{"compound": "Sc5MgCu4", "space_group": "P4/m", "system": "(121) surface", "method": "DFT-r2SCAN", "work function Φ [eV]": 3.60}
{"compound": "Y2Si2O7", "space_group": "P-1", "method": "r2SCAN+rVV10", "net magnetic moment μ [Bohr magnetons per atom]": 0.00}
{"compound": "Cd3V14C7", "space_group": "R3m", "method": "DFT-r2SCAN", "formation energy from the elements [eV atom⁻¹]": -0.47}
{"compound": "Nb5Tl2Te2", "space_group": "P4/mmm", "method": "r2SCAN+rVV10", "theoretical density [g cm⁻³]": 9.12, "ΔE vs. competing phases [meV/atom]": 43, "atomisation energy per atom [eV atom⁻¹]": 5.03, "electronic density of states at the Fermi level N(E_F) [per eV per atom]": 0.74}